formula	symmetry	system	functional	remark	result	experimental value
NbMnFeAl	F-43m	Mo substituting for Nb, 1 in 8	DFT (r2SCAN)	doubtful	ΔE$_{sub}$ 0.56 eV	-
trigonal Ni$_{2}$In$_{3}$	P$\bar{3}$m1, #164	(11$\bar{2}$0) surface, t$_{film}$ = 6.5 Å	hybrid DFT (HSE06)	-	electronic DOS in a window of about ±0.2 eV centered on the Fermi energy 0.362 states/eV per atom	-
CdZn4S2Se3	R3m	(11-20) surface, 7.9 Å film	mBEEF	doubtful: it includes the strain energy of another functional's geometry	γ$_{surf}$ 0.34 J/m2	-
arsenopyrite-type IrN$_{2}$	-	niobium replacing iridium, 6.25% Nb-doped	DD-RSH-CAM	-	calculated width of the largest electronic gap close to E$_{F}$ 0.823 eV; calculated E$_{LUMO}$ − E$_{HOMO}$ 0.823 eV	-
Gd$_{2}$Ti$_{2}$O$_{7}$ pyrochlore	-	strontium replacing gadolinium, 1 out of 8	DFT (r2SCAN)	-	calculated width of the largest electronic gap close to E$_{F}$ 3.136 eV; calculated E$_{LUMO}$ − E$_{HOMO}$ 0.000 eV	undoped Gd2Ti2O7 (cubic pyrochlore, Fd-3m): band gap = 3.5 eV
monoclinic SrAu$_{3}$Sn$_{2}$	C2/m, #12	-	r²SCAN+SOC	doubtful: it includes the strain energy of another functional's geometry	ΔE$_{f}$ -0.48 eV per atom	-
PtNiO2	R-3m	(11-20) surface, 7.1 Å film	PBEsol+DMFT	not the ground state	largest persistent d-electron local moment in the paramagnet 1.756 Bohr magnetons; max. d-shell μ$_{inst}$ 1.844 Bohr magnetons	-
hexagonal SnGe$_{3}$	P$\bar{6}$m2, #187	phosphorus replacing germanium (site 4 of 6), 1 out of 36	SevenNet-0 (machine-learned potential)	-	ΔE$_{sub}$ 0.04 eV	-
monoclinic Ni$_{4}$Au$_{3}$In$_{2}$	C2/m, #12	-	MACE-MPA-0 (machine-learned potential)	-	K$_{0}$ 136 GPa	-
trigonal NaBa$_{3}$Ta$_{2}$O$_{9}$	P$\bar{3}$m1, #164	neutral oxygen-site vacancy (next to 1 Ta), 45-atom supercell, elemental reference states	vdW-DF-cx	doubtful: it includes the strain energy of another functional's geometry	formation energy -0.15 eV	-
rhombohedral V$_{2}$AlN	R$\bar{3}$m, #166	neutral antisite vanadium on the aluminum sublattice, 28-atom host supercell	DFT (r2SCAN)	-	mean radial displacement of the defect's first coordination shell (positive outward) -0.031 Å; maximum host-atom displacement Δr$_{max}$ 0.035 Å	-
Al5P2Sb3	Imm2	neutral P-on-Sb antisite (site 1 of 2), 30-atom cell, from the pure elements	PBEsol+D3(BJ)	doubtful: it includes the strain energy of another functional's geometry	formation energy -0.64 eV	-
rhombohedral CoPd$_{3}$Ni$_{3}$	R3m, #160	(11$\bar{2}$0) surface, t$_{film}$ = 3.9 Å	DFT (PBEsol)	-	average nearest-neighbor distance ⟨d$_{NN}$⟩ 2.405 Å; film thickness (nucleus to nucleus) 2.717 Å; shortest nearest-neighbor distance 2.155 Å	-
Co$_{2}$Pd$_{2}$Ni$_{5}$	-	(100) surface slab, approximately 10 Å thick, indexed in the ordered unit cell, with Fe on the outermost Co sites	DFT (r2SCAN)	-	magnetic moment 1.05 μB per atom	-
CoTeI	-	neutral I vacancy in a sheet, 36-atom cell	hybrid DFT (HSE06)	doubtful	WF 5.07 eV	-
orthorhombic Zr$_{3}$ZnO	Cmcm, #63	-	AM05	-	calculated E$_{g}$ 0.00 eV	-
tetragonal CaAgF$_{4}$	I4$_{1}$/a, #88	(101) surface, t$_{film}$ = 9.9 Å	DFT (r2SCAN)	doubtful: the cells may differ in a second way, such as a distortion that only some of them made, so their differences needn't come from the stated change	γ$_{surf}$ 0.22 J/m2	-
rhombohedral CdHg$_{3}$S$_{2}$Te$_{2}$	R3m, #160	(11$\bar{2}$0) surface, t$_{film}$ = 4.4 Å	hybrid DFT (HSE06)	doubtful: it includes the strain energy of another functional's geometry	γ$_{surf}$ 0.08 J/m2	-
monoclinic InSb$_{5}$Te$_{9}$	Cm, #8	-	r²SCAN+D3(BJ)	-	ΔE$_{f}$ -0.17 eV per atom	-
monoclinic Sn$_{4}$GeS$_{4}$Se	Cm, #8	indium replacing tin (site 1 of 4), 1 out of 12	PET-OMat-S (machine-learned potential)	doubtful	ΔE$_{sub}$ 0.04 eV	-
VCo3	Pm-3m	-	hybrid DFT (HSE06)	doubtful: it includes the strain energy of another functional's geometry	ΔE$_{f}$ 0.35 eV per atom	-
hexagonal LiSrP	P6$_{3}$/mmc, #194	(11$\bar{2}$0) surface, t$_{film}$ = 4.3 Å	AM05	-	EA 1.15 eV	-
double perovskite Ca2FeOsO6	P21/c	(010) surface, 11.0 Å film	HISS	doubtful: the run may have ended in a false, metastable or unconverged electronic or spin state	VBM depth below vacuum 6.53 eV	-
hexagonal SiO$_{2}$	P6$_{3}$22, #182	sodium replacing silicon, 1 out of 12	DFT (PBEsol)	doubtful: the cell's symmetry or starting geometry may have kept it from a lower structure	calculated width of the largest electronic gap close to E$_{F}$ 4.983 eV; calculated E$_{LUMO}$ − E$_{HOMO}$ 0.000 eV	undoped SiO2 (phase not stated): band gap = 8.95 eV
hexagonal LaYO$_{3}$	P$\bar{6}$m2, #187	arsenic replacing oxygen, 1 out of 18	hybrid DFT (HSE06)	-	ΔE$_{sub}$ 6.93 eV	-
orthorhombic OsBr$_{4}$	Cmmm, #65	antimony replacing osmium, 1 out of 6	mBEEF	doubtful: the moment doesn't fit the electron count, so bands are partly filled on this k-mesh	total magnetization of the cell 2.334 Bohr magnetons; largest local magnetic moment (spin contribution) 1.415 Bohr magnetons	-
orthorhombic ZnSe	Pmmn, #59	-	hybrid DFT (HSE06)	-	cell parameter a 4.033 Å; lattice parameter b 12.43 Å; c 6.031 Å; density 4.756 g/cm³; average nearest-neighbor distance ⟨d$_{NN}$⟩ 2.454 Å; shortest nearest-neighbor distance 2.444 Å	ZnSe (F-43m): density = 5.27 g/cm³ (Irtran 4)
ReSeTe	P-1	sheet, 1 layer	HSEsol	-	calculated minimum direct band gap 1.821 eV	-
monoclinic La$_{4}$Ni$_{3}$CO$_{7}$	C2, #5	middle pair	DFT (r2SCAN)	-	minimum distance between the two carbon atoms 3.416 Å	-
rhombohedral Hf$_{2}$CSb	R$\bar{3}$m, #166	(11$\bar{2}$0) surface, t$_{film}$ = 5.1 Å	hybrid DFT (HSE06)	-	electronic DOS in a window of about ±0.2 eV centered on the Fermi energy 0.435 states/eV per atom	-
triclinic Hf$_{2}$Nb$_{2}$TaTi$_{3}$C$_{8}$	P1, #1	-	DFT (LDA)	-	electronic DOS in a window of about ±0.4 eV centered on the Fermi energy 0.274 states/eV per atom	-
cubic Y$_{4}$Se$_{3}$S	Pm$\bar{3}$m, #221	neutral selenium-site vacancy, 32-atom host supercell	vdW-DF-cx	-	electronic DOS in a window of about ±0.4 eV centered on the Fermi energy 0.530 states/eV per atom	-